formula	space group	case	theory	remark	result
C18H28Cl4N4O10S2Zn	P-1	(010) surface, ending in 2 H (out of 3 H) over H (out of 3 H) and H, from the bulk band edges	r2SCAN+rVV10	-	valence band maximum below the vacuum level 5.99 eV
stannite Cu2ZnGeSe4	I-42m	(101) surface, ending in half a plane of Zn over Se	DFT-r2SCAN	-	surface energy per unit area 0.54 J/m2
Ba2 Na1 O6 Re1(100) surface	No. 225	terminated by a half-occupied layer of Ba, with O beneath	DFT-r2SCAN	-	occupied surface-state energy referenced to the valence band top 0.14 eV; mean of the two principal surface stresses (tension positive) -0.3 N/m
hafnia (HfO2)	No. 137	Nb_Hf defect	r2SCAN with HSE06 band edges	-	number of unpaired electrons in the +1 charge state 0.00; number of unpaired electrons in the 0 charge state 1; number of unpaired electrons in the -1 charge state 2
Ga1 La1 Pt1(001) surface	No. 62	Ga-terminated, with Pt beneath	DFT-r2SCAN	-	mean of the two principal surface stresses (tension positive) 1.0 N/m
B6 C3 Nb7(010) surface	No. 65	NbC-terminated, with Nb beneath	DFT-r2SCAN	-	work function φ 3.87 eV
Ag3 S1 Se3 V1	No. 160	F_Se defect, at the allowed chemical potentials that minimize its formation energy	r2SCAN+rVV10 with HSE06 band edges	-	formation energy (charge +1, Fermi level at VBM) 1.47 eV; formation energy (charge 0, Fermi level at VBM) 1.58 eV; formation energy (charge -1, Fermi level at VBM) 3.14 eV
ZrVAl	Imma	(001) surface, ending in half a plane of V over Zr	DFT-r2SCAN	-	surface energy per unit area 2.11 J/m2
cubic indium(III) oxide	-	Sn_In–Ti_In complex	DFT-HSE06	-	complex binding energy (isolated defects minus complex) for Sn_In^{+1} + Ti_In^{+1} → (Sn_In–Ti_In)^{+2} -0.34 eV
As4 Cd2 Si1	No. 62	electron self-trapping	DFT-r2SCAN	no self-trapped carrier was found	energy gain of the trapped state over the delocalized state 0.00 eV
bulk Janus 3R-molybdenum sulfide selenide	-	V_S^{0} defect, sulfur-rich environment	r2SCAN+rVV10	-	E_f 3.31 eV
orthorhombic Sb2Se3	Pnma	Na on Sb's site, site 4c at 0.03 0.25 0.17	DD-RSH-CAM	further charges may be stable	E(0/-2) - E_VBM 0.47 eV; E_CBM - E(0/-2) 0.91 eV
SrGa12O19	P63/mmc	-	DFT-r2SCAN	-	d_NN(Ga–O) 1.83 Å; d_NN(Sr–O) 2.80 Å
Sb4Se3S3	Pmc21	Te on Sb's site, site 2b at 0.5 0.21 0.62	DFT-HSE06	-	E(+1/-1) - E_VBM 1.12 eV; E_CBM - E(+1/-1) 0.38 eV
TiTe2	P63mc	-	r2SCAN+rVV10	-	monolayer strain on release from the crystal -0.2 %; interlayer d-spacing of the bulk 6.78 Å; min. interlayer contact length 4.01 Å
Li2 Pd1 Sb1(110) surface	No. 216	Li2 Pd1 Sb1-terminated, with Li2 Pd1 Sb1 beneath	DFT-r2SCAN	-	surface energy per unit area 0.76 J/m2